Simulation summary

PbSnS3 [C2/m]
functional: SevenNet-l3i5 (machine-learned potential)
formation energy per atom: -0.3 eV/atom